First-principles data

B3LYP predicts that TaNbP2O10 [P4mm] (remark: doubtful: it includes the strain energy of another functional's geometry) has a mixing energy relative to NbPO5 and TaPO5 in the P4/nmm structure of 1.348 meV/atom.